DFT results

- shorted MIM structure with TiC(001) plates and a (001)-oriented P4mm KNbO$_3$ insulator, 17 cation planes thick, ending in KO, rock-salt TiC strained to fit the film, abrupt single-domain model: r2SCAN+rVV10 (remark: not checked against measurements; the electrode is strained by up to 8.1%; carriers spilled into the film in r2SCAN+rVV10, so barriers and fields reflect a pinned band edge, not the interface) out-of-plane polarization in the film's middle as a share of the bulk's 48 %